Calculated properties

## tetragonal Hf5Si4 (P41212)
r2SCAN, quasi-harmonic to first order results
α_V/3 at 300 K (r2SCAN): 7.6 ×10⁻⁶ K⁻¹
average linear thermal expansion coefficient from 300 to 1000 K calculated with r2SCAN: 8.2 ×10⁻⁶ K⁻¹
average Grüneisen parameter at 300 K (r2SCAN): 1.61
constant-volume thermal pressure coefficient at 300 K from the r2SCAN functional: 3.45 MPa/K

## monoclinic Zn2MgTe3 (Cc)
r2SCAN results
mass density: 4.92 g/cm^3
energy relative to competing phases: 13 meV atom⁻¹
crystal binding energy relative to isolated atoms: 2.63 eV/atom

## tetragonal ZnCd2MgTe4 (I-42m)
r2SCAN results
mass density: 5.17 g/cm^3
energy relative to competing phases: 9 meV atom⁻¹
crystal binding energy relative to isolated atoms: 2.48 eV/atom

## monoclinic zinc pyroarsenate (Zn2As2O7) (C2/m)
HSE06 with spin-orbit coupling where it matters, averaged at 300 K, over all directions results
average hole effective mass (HSE06): 1.59 m₀

## tetragonal dizinc stannate (Zn2SnO4) (P4122)
HSE06 results
computed VBM–CBM gap: 3.28 eV

## CsPaO3 (Pm-3m), (100) surface
r2SCAN results
specific surface energy: 0.69 J/m^2

## tetragonal Ga11S16 (P-4m2)
r2SCAN, for the best-conducting or the mean polarisation results
lowest plasmon energy (best-conducting or mean polarization): 0.92 eV

## orthorhombic PdK2Se2 (Immm)
r2SCAN+rVV10 results
κ_L along a at 300 K (BTE, r2SCAN): 5.12 W/mK
κ_ph(300 K) parallel to b from the Peierls–Boltzmann equation at the r²SCAN level: 1.73 W/mK
phonon thermal conductivity along the c axis at 300 K from r2SCAN Boltzmann transport calculations: 1.69 W/mK
phonon mean-free-path at a normalised accumulated thermal conductivity of 0.5 at 300 K (Peierls–Boltzmann equation, r²SCAN): 18.9 nm
direction-averaged phonon thermal conductivity of the isotopically pure crystal at 300 K from the Boltzmann transport equation with r2SCAN: 2.89 W/mK
four-phonon scattering fraction for heat-carrying modes at 300 K from the Boltzmann transport equation with r2SCAN: 11.3 %